DFT results

Ca3Al2In4 (space group C2/m); HSE06; E_f -0.4 eV per atom
Pt-Cu-Al compound PtCuAl3 (space group I4mm); r2SCAN; DOS within ~0.2 eV of E_F 0.239 states/eV per atom
Ti-Ru-Rh-Al compound TiRuRhAl (space group F-43m), ε_biax = +2.4% in the (110) plane; MS0; average volume per atom 14 Å^3/atom
alpha-B (space group R-3m), +2.4% biaxial strain in the (11-20) plane, other dimensions held; LMBJ (remark: doubtful); effective mass of electrons 0.68 m0; vs experimental value: unstrained B (β-rhombohedral, R-3m): electron mass 4.5 m_e
Fe-Pt-Co compound Fe2Pt3Co7 (space group C2/m); SevenNet-l3i5 (machine-learned potential); Hill shear modulus 100.8 GPa; Hill-averaged Young's modulus 266.3 GPa; Poisson's ratio from the Hill-averaged bulk and shear moduli 0.321; longitudinal sound speed in the polycrystalline material 5.525 km/s; polycrystalline transverse sound velocity 2.835 km/s; Debye characteristic temperature from elastic data 410.2 K
MgSbAlTe4 (space group I-4); PET-OMAD-S (machine-learned potential) (remark: without LO-TO splitting); highest-frequency Γ mode without LO–TO splitting 307 cm⁻¹
SrLa2SnO6 (space group R3), R3 order with 62% unlike pairs; HSE06 (remark: doubtful: a label or description may not fit the structure that was computed); calculated energy gap 5.3 eV
Bi5CN4 (space group I4/m); PET-OMAD-S (machine-learned potential) (remark: without LO-TO splitting); highest-frequency Γ mode without LO–TO splitting 466 cm⁻¹
hafnium titanium molybdenum nitride (HfTi2Mo2N5) (space group R3m); SevenNet-l3i5 (machine-learned potential) (remark: without LO-TO splitting); highest-frequency Γ mode without LO–TO splitting 573 cm⁻¹
Ba5BiSbO2 (space group Cm); HSE06; E_f -1.8 eV per atom
Ti-Mo-Ir compound Ti3MoIr4 (space group R-3m); r2SCAN; average volume per atom 15 Å^3/atom
lead molybdenum oxide (PbMoO4) (space group I41/a), at a pressure of 16 GPa; LDA; effective mass of electrons 0.77 m0
Ga2Al5As2Sb5 (space group R3m); PET-OMat-S (machine-learned potential); wavenumber of the lowest-lying optical phonon at the Brillouin zone centre (negative if imaginary) 29.03 cm⁻¹
tantalum rhenium germanide (TaReGe) (space group P-62m), fixed TaCrGe cell; HSE06; DOS within ~0.2 eV of E_F 0.518 states/eV per atom
MgHg2Zn2Te5 (space group C2221); LDA (remark: doubtful: it includes the strain energy of another functional's geometry); E_f -0.4 eV per atom
LuSeCl (space group Pmmn); DD-r2SCANH; calculated minimum direct energy gap 3.826 eV